AgFeO(SeO₃) [Pca2₁] was studied in r2SCAN+U+rVV10, where its site magnetic moment (max.) equals 3.79 μ_B, its J_s equals 0.00 T and its E(lowest non-FM order) − E(FM) equals -196 meV per magnetic atom.
Within r²SCAN, Ti₆CuGa [P4/mmm] is found to have a site magnetic moment (max.) of 0.79 μ_B, a J_s of 0.01 T, an abs((N_↑ − N_↓)/(N_↑ + N_↓)) at E_F of 2 % and an E(lowest non-FM order) − E(FM) of -15 meV per magnetic atom.
Within r2SCAN+U, CuCoScF₇ [P1̄] is found to have a site magnetic moment (max.) of 2.61 μ_B, a J_s of 0.19 T and an E(lowest non-FM order) − E(FM) of -17 meV per magnetic atom.
Within r²SCAN, Ti₇Ge [P222] is found to have a site magnetic moment (max.) of 0.42 μ_B, a J_s of 0.00 T, an abs((N_↑ − N_↓)/(N_↑ + N_↓)) at E_F of 0.00 % and an E(lowest non-FM order) − E(FM) of -8 meV per magnetic atom.
Within r2SCAN+U, SrV₂O₄Se₂ [P1̄] (remark: the magnetic order is undecided) is found to have a site magnetic moment (max.) of 1.58 μ_B, a J_s of 0.12 T, an abs((N_↑ − N_↓)/(N_↑ + N_↓)) at E_F of 22 % and an E(lowest non-FM order) − E(FM) of 0.0 meV per magnetic atom.
Within r2SCAN+rVV10, FeGa₂S₅ [Pnma] is found to have a site magnetic moment (max.) of 3.38 μ_B, a J_s of 0.00 T and an E(lowest non-FM order) − E(FM) of -35 meV per magnetic atom.
SrFeAsO [Imm2] was studied in r²SCAN, where its site magnetic moment (max.) equals 3.62 μ_B, its J_s equals 0.00 T and its E(lowest non-FM order) − E(FM) equals -254 meV per magnetic atom.
Within r2SCAN+U, NiTiMoO₆ [P3̄1c] is found to have a site magnetic moment (max.) of 1.66 μ_B, a J_s of 0.00 T and an E(lowest non-FM order) − E(FM) of -8 meV per magnetic atom.
Within r2SCAN+rVV10, RuV₂O₇ [C2/c] is found to have a site magnetic moment (max.) of 0.91 μ_B, a J_s of 0.00 T and an E(lowest non-FM order) − E(FM) of -145 meV per magnetic atom.
RbAgNiF₆ [F4̄3m] was studied in r2SCAN+U, where its site magnetic moment (max.) equals 1.48 μ_B and its J_s equals 0.00 T.
Within r2SCAN+U, FeCrO₃ [C2/m] is found to have a site magnetic moment (max.) of 3.70 μ_B, a J_s of 0.00 T and an E(lowest non-FM order) − E(FM) of -152.4 meV per magnetic atom.
Within r2SCAN+U, BaCo₃(P₂O₇)₂ [P2₁/c] is found to have a site magnetic moment (max.) of 2.64 μ_B, a J_s of 0.00 T and an E(lowest non-FM order) − E(FM) of -2 meV per magnetic atom.